Computed values

Within hybrid DFT (HSE06), V2SnTl3F9 (P-3m1) is found to have a calculated band gap of 2.04 eV.